Formula & Symmetry & Case & Theory & Remark & Result \\
\hline
Rh(CH$_2$CHCH$_2$)$_3$ on Rh(211) with 7.9 preadsorbed O atoms per nm² & - & periodic surface cell of 1.78 square nanometres & RPBE//rev-vdW-DF2 & the same calculation in rev-vdW-DF2 missed its lab check on clean surfaces; an adsorbed state may be short-lived; it may split as it lands; it binds differently on the clean surface & change in E$_{ads}$ with respect to the pristine surface (positive = less strongly bound) 2.51 eV \\
Br in place of one Ni atom 3.4 Å below the ferromagnetic Ni(100) surface & - & - & rev-vdW-DF2 & - & height h of Br above the top atoms of the bare surface -3.42 Å; Δr(Br) relative to the lattice site 0.03 Å; shortest Br–Ni distance 2.51 Å; Bader net atomic charge Q(Br) -0.27 e; net change in the slab magnetic moment -1.5 μB; Δr$_{max}$ (host atoms) 0.17 Å \\
3C-SiC & F-43m & B on C's site next to N on C's site, 3C polytype, charge +1, spin 1/2, about Cs symmetry, nucleus: C with 4 Si at 1.89 to 1.90 Å, 3.07 Å from the atom with the most spin, mean of 2 alike & r2SCAN on HSE06 geometries & - & Voronoi atomic spin population ρ 0.080 electrons \\
NbOI$_2$-structured monolayer NbOCl$_2$ & - & strain: -1% biaxial, structure: nonpolar, lattice: as in the polar phase & r2SCAN+rVV10 & not checked against measurements & relative energy (polar phase set to zero) 8.18 meV per 8-atom cell \\
amorphous InGaZnO_x (In/Ga/Zn molar ratio 1/4/1) & - & O atom (bonded to 1 Ga and 3 Zn; to 1 Ga and 2 Zn without the defect; 3.71 Å from the defect) at interstitial H (charge +1; as a hydroxyl; nearest metals Ga at 2.4 Å, Ga at 2.4 Å, Zn at 2.4 Å, Ga at 2.8 Å and Zn at 3.1 Å) & r²SCAN & such values missed their lab check; a learned potential made the glass & oxygen-17 quadrupolar coupling C_Q -2.28 MHz; EFG tensor asymmetry 0.18 \\
[Cu(C$_8$H$_4$O$_4$)(H$_2$O)$_4$] in water & - & square pyramidal, doublet, ligand bound by 1 carboxyl O; ligand, in any protonation state: phthalate & B3LYP-D4/C-PCM with 12 explicit outer waters & - & average bond distance between Cu and the carboxyl O of the ligand 1.971 Å; mean bond length ⟨Cu–O$_w$⟩ 2.103 Å; number of H-bonds donated by the solute to the outer waters 5; total number of HBs accepted from the outer solvating waters 6 \\
diffusion of the pair of substitutional Sb and a vacancy on Si sites along the (113) twin boundary in C54 TiSi2 & - & axes ordered a < b < c & PBEsol & not checked against measurements & point-defect segregation energy from bulk TiSi$_2$ (negative if exothermic) -2.46 eV \\
amorphous InGaZnO_x (In/Ga/Zn molar ratio 10/1/1) & - & In atom (with a share of the trapped electrons; neighbours O at 2.07, 2.15 and 2.34 Å; H at 2.00 Å; nearest metal In at 2.92 Å; 1.66 Å from the defect) at an O vacancy with one H 2.1 Å away (charge -1; as H on metal; the missing O was bonded to 3 In and 1 Zn; the metals nearest to the vacant site are In at 1.6 Å, In at 1.8 Å, Zn at 2.4 Å, In at 2.8 Å and In at 3.5 Å) & r²SCAN & a learned potential made the glass; it may ionize in a larger cell; metals trap two of the electrons, and in HSE06 such forms are almost never as stable as charge +1 & change in atomic-sphere s occupancy Δn$_s$ (same atom, with the defect minus without) 0.09 \\
B1 MgO & - & defect pair of B at the Mg position and Li at the Mg position (B$_\text{Mg}$–Li$_\text{Mg}$), q = 0 & r²SCAN & - & Bader atomic charge at a single Mg site (distance to defect centre: 4.5 Å) 1.67 e \\
wurtzite ZnO & P6$_3$mc, no. 186 & Os at the Zn position (Os$_\text{Zn}$), charge +3, spin 1/2, about Cs symmetry, nucleus: O with 1 Os at 1.79 Å and 2 Zn at 2.16 Å, 1.79 Å from the atom with the most spin & PBEsol on HSE06 geometries & - & isotropic part of the ¹⁷O hyperfine tensor -5.05 MHz; anisotropic ¹⁷O hyperfine coupling constant b (A∥ = a + 2b) -23.1 MHz; ¹⁷O C$_Q$ 3.89 MHz; Voronoi atomic spin population ρ 0.144 electrons \\
amorphous Ga-Zn oxide (Ga:Zn = 5:1) & - & O atom (bonded to 3 Ga; 3.46 Å from the defect) at interstitial H (charge -1; as H on metal; nearest metals Ga at 1.6 Å, Ga at 2.7 Å, Ga at 3.2 Å, Ga at 3.2 Å and Zn at 3.4 Å) & r²SCAN & not checked against measurements; a learned potential made the glass; usually not the lowest form at this charge; includes a lasting rearrangement of the glass; without the cell's charged background, about 0.2 eV higher per unit of positive charge; with the core hole its sign may differ & O 1s binding energy shift without final-state effects, relative to the O average in the defect-free film -0.48 eV; defect-induced initial-state shift in the O 1s binding energy of the same atom -0.18 eV \\
a shorted capacitor of polar (Pca21) ZrO2 (111) between Ru(0001) electrodes & - & 6 cation planes thick, hcp Ru strained to fit the film, abrupt single-domain model, polarization counted from cubic fluorite, with 1/2 O added and 1/2 H added for each outermost cation at its top interface, polarized toward the top interface & r2SCAN+rVV10 & not checked against measurements & out-of-plane polarization ratio P$_{mid}$-film/P$_{bulk}$ 127 % \\
cluster of 5 Cu atoms on adsorbate-free Ge(100) in the p(2×2) buckled-dimer reconstruction & - & lowest total energy among the structures sampled, no cluster-surface reaction & r2SCAN+rVV10 & this method missed its lab check; an atom lies within the surface; may include a change of the surface itself; includes the cost of raising sunken adatoms to the surface; rests on an intact structure that is metastable against reacting with the surface & binding energy per atom relative to isolated adatoms (positive = bound) -0.05 eV \\
monoclinic HfO2 & P21/c & Lu on Hf's site next to interstitial Cu, charge +1, spin 1/2, about C1 symmetry, nucleus: Lu with 7 O at 2.14 to 2.32 Å, part of the defect, 2.99 Å from the atom with the most spin & PBEsol on HSE06 geometries & the isotropic part lacks core polarization & ¹⁷⁵Lu isotropic hyperfine parameter a -9.31 MHz; anisotropic ¹⁷⁵Lu hyperfine constant b (A∥ = a + 2b) 0.51 MHz \\
C & Fd$\bar{3}$m, no. 227 & defect pair of a substitutional B atom and a substitutional Si atom (B$_\text{C}$–Si$_\text{C}$), charge 0, spin 1/2, about C3v symmetry, nucleus: C with 4 C at 1.53 to 1.55 Å, 2.31 Å from the atom with the most spin, mean of 3 alike & r2SCAN on HSE06 geometries & - & Voronoi atomic spin population ρ 0.043 electrons \\
monoclinic ZrO$_2$ & - & defect pair of Cl at the O position and La at the Zr position (Cl$_\text{O}$–La$_\text{Zr}$), charge -1, spin 1/2, on the O site with 3 Zr at a mean 2.09 Å, about C1 symmetry, nucleus: O with 4 Zr at 2.13 to 2.30 Å, 3.76 Å from the atom with the most spin & PBEsol on HSE06 geometries & - & isotropic part of the ¹⁷O hyperfine tensor 0.01 MHz; anisotropic ¹⁷O hyperfine coupling constant b (A∥ = a + 2b) -2.36 MHz; ¹⁷O C$_Q$ -0.42 MHz; Voronoi atomic spin population ρ 0.023 electrons \\